Computed values

We ran PET-MAD-S 1.6 (machine-learned potential) on Sb4Se2STe3 (Cm) (+1.5% biaxial strain in the (010) plane) (remark: doubtful: it relaxed to a cell whose proportions differ from the given one's by over 8%) and found that its volume is 32.0 Å³ per atom.

We ran PBE on AlAs$_{5}$GaIn$_{4}$P (Cm) and found that its volume is 27.0 Å³ per atom.